formula; space group; case; functional; result
BiFSrZn; P4/nmm; -; PBEsol; computed gap between filled and empty levels 0.000 eV
AgCl5Na4; C2/m; Te_Cl center (site 2 of 3), 1 out of 15; DD-PBE0; "computed gap between filled and empty levels 2.763 eV; net spin moment of the cell 1 μB; largest spin moment on one atom 0.579 μB"